Simulation summary

[transition-state theory with Eckart tunneling on ωB97M-V//ωB97X-D3(BJ)] gas-phase reaction Hf(N(CH3)2)3Cp + SiH(NH2)3 → HfH(N(CH3)2)3 + Si(NH2)3(cyclo[CHCHCHCHCH]), second reactant: a molecular model of a hydride on nitride; surface modeled: silicon nitride (remark: not checked against measurements; another of the model's groups binds in the highest saddle, which may lie too low): log10 of the reaction probability per collision (100 °C, high-pressure limit) = -25.9, log10 of the reaction probability per collision (200 °C, high-pressure limit) = -22.1, log10 of the reaction probability per collision (300 °C, high-pressure limit) = -19.6, log10 of the reaction probability per collision (400 °C, high-pressure limit) = -17.8
[transition-state theory with Eckart tunneling on ωB97M-V//ωB97X-D3(BJ)] the gas-phase protolysis SiCl(NH2)3 + NH3 → Si(NH2)4 + HCl (remark: this method missed its lab check on rates): log10 of the reaction probability per collision (100 °C, high-pressure limit) = -8.9, log10 of the reaction probability per collision (200 °C, high-pressure limit) = -8.1, log10 of the reaction probability per collision (300 °C, high-pressure limit) = -7.6, log10 of the reaction probability per collision (400 °C, high-pressure limit) = -7.2